Simulation summary

Sc6Al2C (Fm-3m)
functional: r2SCAN meta-GGA
ωp: 2.48 eV
√⟨v_F²⟩: 2.31 ×10⁵ m/s
ρ0λ product: 19.2 ×10⁻¹⁶ Ω m²